First-principles data

When Fe₄PtPdNi₂ intermetallic in #65 is calculated with r²SCAN+rVV10, the bulk modulus is 201 GPa.

We ran r²SCAN+D3(BJ) on W₃ZrS₆Te₂ in #44 and found that its longest distance from Te to its first shell of neighbours is 2.730 Å.

We ran r2SCAN on Mn6GaGe in P-6m2 and found that its formation energy is -0.09 eV/atom.

We ran LDA on chromium gallium selenide (CrGaSe₃) in #11 (ferromagnetic order) and found that its net magnetic moment is 0.60 μB/atom.

When ordered AlP₀.₄As₀.₆ in #119 (at 2 gigapascals) is calculated with HSE06, the theoretical band gap is 2.10 eV.

When Ti₄CdAg intermetallic in #59 is calculated with MACE-MPA-0 (machine-learned potential), the formation energy is -0.07 eV/atom.

When TeAsCl in #156 is calculated with PET-MAD-S 1.6+D3(BJ) (machine-learned potential) (remark: without LO-TO splitting), the highest zone-center phonon frequency is 232 cm-1.

We ran M06-SX on L12 VRh₃ (+2.4% equibiaxial strain in (111)) and found that its theoretical band gap is 0.00 eV.